First-principles data

We ran r2SCAN+rVV10 on CsS₅Se₄ (P1) and found that its total magnetic moment per atom is 0.00 μB/atom. When CdMg₅S₆ (C2/m) is calculated with r²SCAN, the total magnetic moment per atom is 0.00 μB/atom. When ordered CdTe₀.₂₅S₀.₇₅ (R3m) is calculated with r2SCAN+rVV10, the total magnetic moment per atom is 0.00 μB/atom. When ThSiS4 (I41/a) is calculated with PBEsol, the total magnetic moment per atom is 0.00 μB/atom. We ran r²SCAN on ScAu2 (I4/mmm) and found that its total magnetic moment per atom is 0.00 μB/atom. We ran r²SCAN on KAlO(TeO3) (Cmc21) and found that its total magnetic moment per atom is 0.00 μB/atom. When GdGe₆In₁₁SeTe₃₅ (P1) is calculated with r2SCAN+rVV10 (remark: the magnetic order is undecided), the total magnetic moment per atom is 0.13 μB/atom. When NaO₃Tc (P2₁/m) is calculated with r²SCAN, the total magnetic moment per atom is 0.00 μB/atom. When Co₃Ge₃IrSb₆Se₃ (R-3) is calculated with r2SCAN+rVV10, the total magnetic moment per atom is 0.00 μB/atom. When Tc3Ge (P42/mnm) is calculated with PBEsol, the total magnetic moment per atom is 0.00 μB/atom. We ran r2SCAN+U on Ge₃Mg₃O₁₂V₂ (I2₁2₁2₁) and found that its total magnetic moment per atom is 0.00 μB/atom. We ran r²SCAN on Heusler Fe₂GaTi and found that its total magnetic moment per atom is 0.92 μB/atom. We ran r²SCAN on Al₂GeSiTa₂ (Amm2) and found that its total magnetic moment per atom is 0.00 μB/atom. When AsCa₄Li₄Sb₃ (Pm) is calculated with r2SCAN+rVV10, the total magnetic moment per atom is 0.00 μB/atom. When BaNdGaO4 (P212121) is calculated with r2SCAN+U (remark: 4f moments left out), the total magnetic moment per atom is 0.00 μB/atom. We ran r²SCAN on Ba2GeO4 (C2/m) and found that its total magnetic moment per atom is 0.00 μB/atom. When Cd6Zn(SH)S6Cl (Pmn21) is calculated with r2SCAN+rVV10, the total magnetic moment per atom is 0.00 μB/atom. We ran r2SCAN+rVV10 on MoSeBr (F-43m) and found that its total magnetic moment per atom is 0.00 μB/atom. We ran r²SCAN on As₆AuPd₂ (Pca2₁) and found that its total magnetic moment per atom is 0.00 μB/atom. We ran HSE06 on SrLaMgPN4 (I-4) and found that its total magnetic moment per atom is 0.00 μB/atom. We ran r2SCAN+rVV10 on Au₂Ca₆Cs₂PbSb₃ (P4mm) (remark: the magnetic order is undecided) and found that its total magnetic moment per atom is 0.06 μB/atom. When Ag₃Al₂Mg₆Te₁₂Zn (I-42m) is calculated with r²SCAN, the total magnetic moment per atom is 0.00 μB/atom. We ran r²SCAN on N₁₀Zr₇ (C2/m) (remark: the magnetic order is undecided) and found that its total magnetic moment per atom is 0.00 μB/atom. When AlGa₂Pd₂ (P-3m1) is calculated with r²SCAN, the total magnetic moment per atom is 0.00 μB/atom. When KTi3SnSb2 (P-3m1) is calculated with r2SCAN+rVV10 (remark: the magnetic order is undecided), the total magnetic moment per atom is 0.41 μB/atom. When elemental phosphorus (P) (P2₁/m) is calculated with HSE06, the total magnetic moment per atom is 0.00 μB/atom. When GeN₄Si₆ (P2₁) is calculated with r²SCAN, the total magnetic moment per atom is 0.00 μB/atom. When ordered Mg₀.₂₅Zn₀.₇₅Se (P-43m) is calculated with r2SCAN+rVV10, the total magnetic moment per atom is 0.00 μB/atom. When Tl3PbRu4O14 (R-3m) is calculated with r²SCAN (remark: the magnetic order is undecided), the total magnetic moment per atom is 0.00 μB/atom. We ran r2SCAN+rVV10 on Bi₃Rh₂Sr₃ (Cmcm) and found that its total magnetic moment per atom is 0.00 μB/atom. We ran r²SCAN on AuHgPd₆ (C2/m) and found that its total magnetic moment per atom is 0.00 μB/atom. When La₂O₁₂Rb₃Ta₃ (Ia-3d) is calculated with HSE06, the total magnetic moment per atom is 0.00 μB/atom.